{"compound": "cubic IrAsSe", "space_group": "P2_13", "method": "r2SCAN+SOC", "energy separation of the spin-split valence bands [meV]": 53, "spin splitting of the conduction band [meV]": 0.00}